First-principles data

Task: estimate the DFT (r2SCAN) result for ThGeS (space group I4/mmm).
Answer: shortest Ge–Ge bond length 2.80 angstrom and closest Th–S contact distance 2.93 angstrom

Task: estimate the DFT (r2SCAN) result for RbZn4P3 (space group P4/mmm, No. 123).
Answer: closest Zn–P contact distance 2.39 angstrom and closest Rb–P contact distance 3.61 angstrom

Q: What does r2SCAN+U give for CuFeO(PO4) (space group Pnma, No. 62)?
A: The closest P–O contact distance is 1.52 angstrom, the closest Fe–O contact distance is 1.91 angstrom and the closest Cu–O contact distance is 1.96 angstrom.

Q: What does DFT (r2SCAN) give for tetragonal chalcocite (Cu2S)?
A: The closest Cu–S contact distance is 2.27 angstrom.

Q: What does r2SCAN+U+rVV10 give for Tl2MnF5·H2O (space group Cmcm, No. 63)?
A: The closest O–H contact distance is 0.98 angstrom, the closest H–F contact distance is 1.73 angstrom, the closest Mn–F contact distance is 1.86 angstrom and the closest Tl–O contact distance is 2.76 angstrom.

Q: What does DFT (r2SCAN) give for BeP2O6 (space group C222_1, No. 20)?
A: The closest P–O contact distance is 1.47 angstrom and the closest Be–O contact distance is 1.59 angstrom.

Task: estimate the r2SCAN+U result for La2CoInO6 (space group P2_1/c, No. 14).
Answer: closest Co–O contact distance 1.94 angstrom, closest In–O contact distance 2.14 angstrom and closest La–O contact distance 2.40 angstrom

Task: estimate the DFT (r2SCAN) result for MgPdPt2O6 (space group Cmmm, No. 65).
Answer: closest Pd–O contact distance 1.97 angstrom, closest Pt–O contact distance 2.01 angstrom and closest Mg–O contact distance 2.16 angstrom

Task: estimate the r2SCAN+rVV10 result for BaV2O2F8 (space group P-1, No. 2).
Answer: closest V–O contact distance 1.57 angstrom, closest V–F contact distance 1.79 angstrom and closest Ba–F contact distance 2.74 angstrom

Q: What does r2SCAN+U give for Na2Ti3Cl8 (space group C2/m, No. 12)?
A: The closest Ti–Cl contact distance is 2.56 angstrom and the closest Na–Cl contact distance is 2.80 angstrom.

Q: What does r2SCAN+U give for Zn2Fe3RhO8 (space group R-3m, No. 166)?
A: The closest Zn–O contact distance is 1.95 angstrom, the closest Fe–O contact distance is 2.03 angstrom and the closest Rh–O contact distance is 2.05 angstrom.

Task: estimate the DFT (r2SCAN) result for LiBeN (space group P2_1/c, No. 14).
Answer: closest Be–N contact distance 1.62 angstrom and closest Li–N contact distance 2.07 angstrom

Task: estimate the DFT (r2SCAN) result for La4O4Se2S (space group Amm2).
Answer: closest La–O contact distance 2.35 angstrom, shortest Se–Se bond length 2.48 angstrom and closest Se–S contact distance 3.08 angstrom

Task: estimate the DFT (r2SCAN) result for orthorhombic LuGaO3.
Answer: closest Ga–O contact distance 1.97 angstrom and closest Lu–O contact distance 2.18 angstrom

Task: estimate the DFT (r2SCAN) result for Mg2ZnO3 (space group Cmc2_1, No. 36).
Answer: closest Mg–O contact distance 1.96 angstrom and closest Zn–O contact distance 1.97 angstrom

Task: estimate the DFT (r2SCAN) result for Sr3V2O3S4 (space group P6_3, No. 173).
Answer: closest V–O contact distance 1.69 angstrom, closest V–S contact distance 2.22 angstrom and closest Sr–O contact distance 2.52 angstrom